{"compound": "bare AlN(10-10)", "system": "surface N atom (bonded to 3 Al, and to C of the adsorbate; 0.2 Å above the adsorbate-free surface's top heavy atom) beside intact adsorbed acetylacetone (enol), coverage 1.08 per nm²", "method": "r2SCAN+rVV10", "remark": "at best metastable, as a reacted form is lower", "smallest bond length d(N–Al) [angstrom]": 1.93, "longest N–Al bond [angstrom]": 1.98, "interatomic distance of the N-C bond (substrate to adsorbate) [angstrom]": 1.46}